Simulation summary

Ba3Bi2O8 in R-3m, No. 166 was studied in AK13, where its effective mass of electrons equals 0.55 m0.
Within r2SCAN meta-GGA, NaPbSeI in R3m, No. 160 is found to have an effective mass of electrons of 0.48 m0.